Simulation summary

Formula	Symmetry	System	Method	Volume [Å³/atom]
CoCu	P4/mmm, No. 123	-	PET-OMat-S (machine-learned potential)	11.4
InAlO3	P6_3/mmc, No. 194	-	GGA-PBEsol	11.0
InAlAsBi	Pmm2, No. 25	-2% biaxial strain in the (100) plane	PET-MAD-S 1.6+D3(BJ) (machine-learned potential)	28.8
CdZnO2	P3m1	-	GGA-PBE	14.6